{"formula": "InAlP (6.25% In)/GaAsP (43.75% P) on a (001) In₀.₀₆₂₅Al₀.₉₃₇₅P substrate", "xc": "HSE06 with spin–orbit coupling", "electron barrier from the first layer into the second [eV]": 0.572, "hole barrier from the first layer into the second [eV]": -0.922, "calculated first layer's gap [eV]": 2.228, "calculated second layer's gap [eV]": 1.877}
{"formula": "AlAsP (12.5% P)/AlAsP (31.25% P) on a (001) GaAs substrate", "xc": "HSE06 with spin–orbit coupling", "electron barrier from the first layer into the second [eV]": -0.106, "hole barrier from the first layer into the second [eV]": 0.062, "calculated first layer's gap [eV]": 1.974, "calculated second layer's gap [eV]": 1.930}
{"formula": "AlGaSb (62.5% Al)/InAlAs (87.5% In) on a (001) InAs substrate", "xc": "HSE06 with spin–orbit coupling", "electron barrier from the first layer into the second [eV]": -1.220, "hole barrier from the first layer into the second [eV]": 0.425, "calculated first layer's gap [eV]": 1.282, "calculated second layer's gap [eV]": 0.487}
{"formula": "AlPSb (6.25% Sb)/GaAsP (75% P) on a (001) GaAs₀.₂₅P₀.₇₅ substrate", "xc": "HSE06 with spin–orbit coupling", "electron barrier from the first layer into the second [eV]": 0.616, "hole barrier from the first layer into the second [eV]": -0.385, "calculated first layer's gap [eV]": 1.859, "calculated second layer's gap [eV]": 2.089}
{"formula": "Al0.1875Ga0.8125N/AlN on Al0.3125Ga0.6875N(0001)", "xc": "HSE06 with spin–orbit coupling", "electron barrier from the first layer into the second [eV]": 1.161, "calculated first layer's gap [eV]": 3.623, "calculated second layer's gap [eV]": 5.252}
{"formula": "Zn₀.₂₅Cd₀.₅₆₂₅Mg₀.₁₈₇₅Se/magnesium selenide on a (001) InP substrate", "xc": "HSE06 with spin–orbit coupling", "electron barrier from the first layer into the second [eV]": 0.900, "hole barrier from the first layer into the second [eV]": 0.738, "calculated first layer's gap [eV]": 1.886, "calculated second layer's gap [eV]": 3.524}
{"formula": "In₀.₇₅Ga₀.₂₅As₀.₉₃₇₅Sb₀.₀₆₂₅/Al₀.₉₃₇₅Ga₀.₀₆₂₅As₀.₃₁₂₅Sb₀.₆₈₇₅ on a (001) InAs substrate", "xc": "HSE06 with spin–orbit coupling", "electron barrier from the first layer into the second [eV]": 1.214, "hole barrier from the first layer into the second [eV]": 0.009, "calculated first layer's gap [eV]": 0.176, "calculated second layer's gap [eV]": 1.398}
{"formula": "Si₀.₅₆₂₅Ge₀.₃₄₃₇₅Sn₀.₀₉₃₇₅/germanium on a (001) Ge substrate", "xc": "HSE06 with spin–orbit coupling", "electron barrier from the first layer into the second [eV]": 0.264, "hole barrier from the first layer into the second [eV]": -0.307, "calculated first layer's gap [eV]": 0.759, "calculated second layer's gap [eV]": 0.716}